Simulation summary

We ran r2SCAN on wurtzite CdSe (space group P63mc) (+1.5% uniaxial strain along [11-20], other dimensions held) and found that its mean distance to the nearest neighbour is 2.667 Å, its shortest distance from Se to its first shell of neighbours is 2.667 Å and its longest distance from Se to its first shell of neighbours is 2.672 Å.
We ran r2SCAN on AlB3P2As2 (space group Cmm2, no. 35) (lattice fixed to that of AlB3P2Sb2) and found that its mean distance to the nearest neighbour is 2.191 Å and its mean distance from the As site to its 4 nearest neighbours is 2.268 Å.
We ran r2SCAN on KLiSe (space group P-6m2, no. 187) (lattice fixed to that of KLiS) and found that its mean distance to the nearest neighbour is 2.704 Å and its mean distance from the Se site to its 3 nearest neighbours is 2.393 Å.
We ran r2SCAN on BaGeAs2O8 (space group C2/m, no. 12) (ε_biax = -3% in the (001) plane, all other strains zero) (remark: doubtful: two programs disagree under PBEsol) and found that its mean distance to the nearest neighbour is 1.773 Å.
When alpha-PbO2-type SnO2 (space group Pbcn, no. 60) (ε_biax = +2.4% in the (001) plane, all other strains zero) is calculated with r2SCAN, the mean distance to the nearest neighbour is 2.073 Å, the shortest distance from O to its first shell of neighbours is 2.073 Å and the longest distance from O to its first shell of neighbours is 2.147 Å.
We ran r2SCAN on NbRhNi (space group I4mm, no. 107) (lattice fixed to that of NbRhAu) and found that its mean distance to the nearest neighbour is 2.721 Å and its mean distance from the Ni site to its 10 nearest neighbours is 2.812 Å.
When Sr2Rh3Al (space group R-3m, no. 166) (lattice fixed to that of Ca2Rh3Al) is calculated with r2SCAN, the mean distance to the nearest neighbour is 2.690 Å and the mean distance from the Sr site to its 16 nearest neighbours is 3.163 Å.
We ran r2SCAN on CdB (space group R-3m, no. 166) (lattice fixed to that of MgB) and found that its mean distance to the nearest neighbour is 2.198 Å and its mean distance from the Cd site to its 6 nearest neighbours is 2.596 Å.